Calculated properties

With rev-vdW-DF2, we obtain for Pt substituting for one Ir atom 2.2 Å beneath the stepped Ir(211) surface a h_Pt above the clean-surface top atomic plane of -2.28 Å, a deviation of the platinum atom from the regular lattice position of 0.03 Å, a shortest Pt–Ir distance of 2.67 Å, a Pt Bader charge of -0.10 e and a maximum relaxation distance of any host atom of 0.03 Å.
Calculations on Pt in place of one Ti atom 2.2 Å below the Ti(0001) surface with rev-vdW-DF2 (remark: magnetic, but relaxed without spin) yield a h_Pt above the clean-surface top atomic plane of -2.38 Å, a deviation of the platinum atom from the regular lattice position of 0.24 Å, a shortest Pt–Ti distance of 2.62 Å, a Pt Bader charge of -2.32 e and a maximum relaxation distance of any host atom of 0.38 Å.
With rev-vdW-DF2, we obtain for a single Pt_Si defect 4.2 Å beneath the Si-terminated TaSi2(10-12) surface a h_Pt above the clean-surface top atomic plane of -4.02 Å, a deviation of the platinum atom from the regular lattice position of 0.13 Å, a shortest Pt–Si distance of 2.50 Å, a shortest Pt–Ta distance of 2.70 Å, a Pt Bader charge of -1.29 e and a maximum relaxation distance of any host atom of 0.25 Å.
Calculations on Pt in place of one Si atom 2.1 Å below the Ru/Si-terminated CsCl-type RuSi(110) surface with rev-vdW-DF2 yield a h_Pt above the clean-surface top atomic plane of -2.09 Å, a deviation of the platinum atom from the regular lattice position of 0.01 Å, a shortest Pt–Ru distance of 2.54 Å, a shortest Pt–Si distance of 2.92 Å, a Pt Bader charge of -0.42 e and a maximum relaxation distance of any host atom of 0.13 Å.